DFT results

## IrPt8 (I4/mmm, no. 139), (001) slab, 3.9 Å thick layer
PBEsol results
work function: 5.85 eV

## Ti3FeCoZn (I4/mmm, no. 139)
PBEsol results
formation energy from the elements: -0.35 eV atom⁻¹

## BaZnOS (Pca21)
r2SCAN results
lattice parameter a: 6.295 Å
b lattice parameter: 8.906 Å
lattice parameter c: 6.024 Å

## BaSr2MoN4 (Pmn2_1, no. 31), point defect O(N) (site 1 of 3), 1 out of 16
PBEsol results
theoretical largest energy gap near the Fermi level: 1.908 eV
theoretical highest occupied to lowest unoccupied eigenvalue gap: 0.000 eV

## AuAgIn (I4mm, no. 107), (110) slab, 11.2 Å thick layer
r2SCAN results
remark: doubtful: it includes the strain energy of another functional's geometry
surface energy γ: 0.53 J/m²

## RbVN2 (Fd-3m, no. 227)
r2SCAN results
lattice parameter a: 8.242 Å

## TiVRhGa (F-43m, no. 216), point defect Ag(Rh), 1 out of 8
r2SCAN+rVV10 results
total spin magnetic moment of the cell: 26 Bohr magnetons
largest atomic spin magnetic moment: 2.487 Bohr magnetons

## CuO (P4_2/mmc, no. 131), point defect Mo(Cu), 1 out of 16
r2SCAN results
lattice parameter a: 2.895 Å
lattice parameter c: 5.221 Å
average distance from the impurity site to the 4 nearest atoms: 1.981 Å
change in cell volume per atom: 1.943 %

## LaZr8 (I4/mmm, no. 139), neutral point defect He(i), supercell size: 27 atoms, chemical potential limit: Zr-rich
r2SCAN results
energy of formation: 2.37 eV

## InAl2NAs2 (P3m1, no. 156), (11-20) slab, 5.8 Å thick layer
PBEsol results
EA: 4.53 eV

## Sb4Te3 (R-3m, no. 166), (11-20) slab, 10.8 Å thick layer
PET-OMat-S (machine-learned potential) results
surface energy γ: 0.34 J/m²

## ZrTi2SnS8 (P2/m, no. 10), neutral point defect Sn(i), simulation box of 24 atoms
rVV10 results
density of electronic states g(E) within roughly 0.4 eV on either side of the Fermi level: 0.491 states/eV per atom

## Rb2InGaAs2O (P1, no. 1)
SevenNet-l3i5 (machine-learned potential) results
mean atomic volume: 27.8 Å3/atom

## CsRbSb2S4 (C2, no. 5), (100) slab, 15.8 Å thick layer
optPBE-vdW results
remark: doubtful: it includes the strain energy of another functional's geometry
surface energy γ: 0.28 J/m²

## Cs2RbScF6, (110)-cut slab, approximately 13 Å thick, indexed in the ordered unit cell, with H on the outermost F sites
PBEsol results
EA: 1.45 eV

## Zn2Cr3AlSe8 (R-3m, no. 166), neutral point defect V(Zn), simulation box of 28 atoms
r2SCAN results
remark: doubtful: the moment doesn't fit the electron count, so bands are partly filled on this k-mesh
total spin magnetic moment of the cell: 16.47 Bohr magnetons
largest atomic spin magnetic moment: 3.019 Bohr magnetons